{"formula": "ScHf₃Si₄", "sg": "No. 25", "case": "(001)-oriented surface", "xc": "RPBE", "hydrogen adsorption energy calculated with the RPBE functional [eV]": -0.33, "nitrogen adsorption energy calculated with the RPBE functional [eV]": -1.46, "RPBE adsorption energy of H relative to that of N [eV]": 1.13}
{"formula": "K₂Nb₃Cl₉", "sg": "No. 12", "xc": "HSE06 with spin-orbit coupling", "minimum direct gap minus fundamental gap from HSE06 with spin-orbit coupling [eV]": 0.03, "spin–orbit lowering of the HSE06 gap Eg [eV]": 0.01}
{"formula": "K₂Cu₂Te₅", "sg": "No. 63", "case": "(100)-oriented surface", "xc": "DFT-r2SCAN", "valence band maximum below the vacuum level [eV]": 3.6}
{"formula": "Ag₂S", "sg": "No. 63", "xc": "DFT-r2SCAN", "r2SCAN high-frequency relative permittivity": 8.27}